First-principles data

- substitutional N on the Se site in freestanding GaSe monolayer: r2SCAN+rVV10 (remark: a lower bound, as the guest's own compounds aren't counted; not checked against measurements) defect formation energy in the neutral charge state, Ga-rich limit, N2 gas as the N reservoir 0.90 eV, defect formation energy in the neutral charge state, Se-rich limit, N2 gas as the N reservoir 2.16 eV
- in-plane O_Se + V_Se pair in a suspended 2H-WSe2 monolayer: HSE (remark: not checked against measurements) E_f(q = 0), O2 gas and solid Se references 1.54 eV
- free-standing 1T-HfS2 monolayer with S at the Hf site: r2SCAN+rVV10 (remark: not checked against measurements) formation energy when neutral (from α-S and hcp Hf) 7.08 eV, energy of formation when neutral, hafnium-rich environment 9.69 eV, energy of formation when neutral, sulfur-rich environment 1.87 eV
- Cl adatom on free-standing monolayer 2H-MoTe2: HSE (remark: not checked against measurements) uncharged-defect formation energy (μ from Cl2 gas) 0.22 eV